Simulation summary

Q: What does r²SCAN give for a regular Si-O bond near the interface of HfO2/nitrided SiO2 on Si(001) (1.4 Å into the amorphous SiO2 from interface 2, the first interface of SiO2 with HfO2, total charge 0, reaction: Si-O + H2O → Si-OH + H-O) (remark: one path at one site in one model; not checked against measurements)?
A: The apparent reaction barrier measured from the isolated neutral site and gaseous H2O is 0.79 eV and the EFS − E(site⁰) − E(H2O, gas) is 0.38 eV.